Calculated properties

We ran ωB97M-V/C-PCM//B3LYP-D4 on the aqueous cleavage of the Si-O bond of Si(OH)2-O in the ring Si(OH)2O(SiH2O)2 (a cluster model of strained SiO2) by water (helped by NH3) (3 further explicit waters, etchant at 1 mol/L, associative path) (remark: this method missed its lab check) and found that its relative Gibbs energy of the pre-reactive complex (25 °C, separated reactants as zero) is 23.9 kJ/mol, its ΔG_TS1 referenced to the separate reactants (Si–O bond making and H transfer, T = 25 °C) is 56.4 kJ/mol, its free energy of the adduct intermediate relative to the isolated reactants at 25 °C is 39.2 kJ/mol, its Gibbs free energy change ΔG on going from the separated reactants to the second TS (Si–O scission) at 25 °C is 53.0 kJ/mol and its relative Gibbs energy of the post-reaction complex (25 °C, separated reactants as zero) is 14.7 kJ/mol.